Calculations on CsSiHSe [C2/m] with r²SCAN+rVV10 yield a volume of 26 Å³/atom.

With DFT-r2SCAN, we obtain for Ta4N5 [I4/m] a mean surface energy of the equilibrium shape of 1.60 J/m², a share of the equilibrium shape on its main form of face of 60 %, a flatness of the equilibrium shape of 1.02, an elongation of the equilibrium shape of 1, a sphericity of the equilibrium shape of 0.83 and a formation energy of a 5 nm particle of -1.108 eV per atom.

With r²SCAN+rVV10, we obtain for rhombohedral Tl₂CuAlCl₆ [R3] a volume of 24 Å³/atom.

Calculations on 4H-SiC co-doped with Al (10^19.6 cm⁻³) and Ge (10^19.8 cm⁻³) and grown at 1750 °C with an anion share of 1 with VASP (PBEsol with hybrid band edges) (remark: in holes, at the solubility limit) yield a log10 of the doping limit per cm³ of 17.39.

Calculations on tetragonal Ti₃Cu₁₁Sb₂ [P4mm] with the learned potential PET-MAD, at its own relaxed structure and not DFT's yield a volume in a learned potential, at its own relaxed structure of 13.71 Å³ per atom, a formation energy in a learned potential, at its own relaxed structures of -0.066 eV per atom and an energy above rivals in a learned potential, at its own relaxed structures of 126 meV per atom.

Calculations on monoclinic lithium metaarsenate [C2/c] with DFT-HSE06 yield a calculated band gap of 5.3 eV.

With DFT-HSE06, we obtain for orthorhombic PbSnF₈ [Cmmm] a calculated least direct gap of 4.35 eV.

Calculations on a (011̄2)-oriented surface of trigonal BaMgSbH [P3m1] with r²SCAN+rVV10 yield a surface energy of 0.7 J/m2.

Calculations on rhombohedral RhSnTe₂ [R3̄m] with BEEF-vdW yield a formation energy of -0.2 eV/atom.

With our DFT code (r²SCAN), we obtain for GaSb with 10^20.6 zinc dopant atoms per cubic centimetre, synthesized at 700 °C with the anion share set to 0.73 a log10 of the holes per cm³ of 20.60 and an acceptor level of 0.0106 eV.

Calculations on a (001)-oriented surface of tetragonal CsThRu₄As₄ [P4/mmm] with DFT-PBE yield a work function of 1.2 eV.

Calculations on the H-Si(NH)-O-Si(O)-OCH₃ surface dimer strained by +2% with VASP (PBE, initial state) yield a N 1s shift of -0.84 eV and a Si 2p shift of the right atom of 0.79 eV.

Calculations on orthorhombic YPd₂Cu₂Ag [Imm2] with DFT-r2SCAN yield a net magnetic moment of 0.0 μB/atom.

Calculations on a (011̄2)-oriented surface of trigonal Ni₂InGa₂ [P3̄m1] (spin-paired calculation) with DFT-r2SCAN yield a work function of 4.4 eV.

With DFT-PBE, we obtain for a (211)-oriented surface of B2 YRh [Pm3̄m] a work function of 3.1 eV.

Calculations on tetragonal URh₂Si₂ [I4/mmm] with DFT-r2SCAN yield a net magnetic moment of 0.0 μB/atom.